DFT results

Formula	Case	Theory	Remark	Transition-state destabilisation relative to the clean surface, both energies referenced to the gas (positive = less stable) [eV]
the reaction SiH2Cl2* → SiH2Cl* + Cl* on Si-terminated IrSi(011) (axes b < a < c) precovered with 7.6 Si per nm²	1.57 nm² cell	optB88-vdW//rev-vdW-DF2	the same calculation in rev-vdW-DF2 missed its lab check on clean surfaces' barriers; the clean surface's value is doubtful; it binds differently on the clean surface	0.48
decomposition of surface-bound Si3H8 to surface-bound SiH3SiH2SiH2 and H on Si-terminated PtSi(011) (b < a < c) bearing an Si precoverage of 15.8 per nm²	surface cell area 1.58 nm²	optB88-vdW//rev-vdW-DF2	the same calculation in rev-vdW-DF2 missed its lab check on clean surfaces' barriers; the search may have missed a lower arrangement of the layer; the clean surface was searched harder than the layer	0.34
the reaction Ti(N(CH3)2)3(Cp)* → Ti(N(CH3)2)2(Cp)* + N(CH3)2* on Si-terminated C54-TiSi2(111) precovered with 2.8 (Cp) per nm²	1.82 nm² cell	RPBE//rev-vdW-DF2	it binds differently on the clean surface	1.55
reaction Ta(CH3)3Cl2* + H* → Ta(CH3)2Cl2* + CH4* on Al-terminated Al3Ta(110) precovered with 17.2 H per nm²	surface cell area 1.4 nm²	r2SCAN+rVV10//rev-vdW-DF2	the same calculation in rev-vdW-DF2 missed its lab check on clean surfaces' barriers; the barrier may be too high, as the path starts above the reactants' lowest state; the surface itself rearranges; the layer rearranges into a higher form than its reference, and a lower one may exist; the search may have missed a lower arrangement of the layer; may include a further rebuilding of the surface; the clean surface was searched harder than the layer; it binds differently on the clean surface	2.40
reaction Rh(EtCp)(cod)* → Rh(cod)* + (EtCp)* on Rh(211) precovered with 1.1 (EtCp) per nm²	1.78 nm² cell, cod: 1,5-cyclooctadiene	r2SCAN+rVV10//rev-vdW-DF2	the same calculation in rev-vdW-DF2 missed its lab check on clean surfaces' barriers; the clean surface was searched harder than the layer; the slab's lower magnetic state isn't used	0.34
cleavage of CH3OH* into CH2OH* and H* on the (111) face of iridium predosed with 2.5 Me-amd per square nanometre	1.61 nm² cell, Me-amd: N,N'-dimethylacetamidinate	rev-vdW-DF2	this method missed its lab check on clean surfaces' barriers; it binds differently on the clean surface; the clean surface's cell may differ in width	0.10
the reaction SiH2Cl2* → SiHCl2* + H* on Si-terminated TaSi2(10-12) precovered with 11.8 Si per nm²	1.53 nm² cell	rev-vdW-DF2	this method missed its lab check on clean surfaces' barriers; it binds differently on the clean surface	1.08
dissociation of adsorbed (CH3)3CNH2 to adsorbed CH3C(CH2)(CH3)NH2 and H on Ru(0001) with 2.5 preadsorbed acetylacetonate ligands per nm²	1.59 nm² cell, acac: acetylacetonate	RPBE//rev-vdW-DF2	the clean surface's cell may differ in width	0.70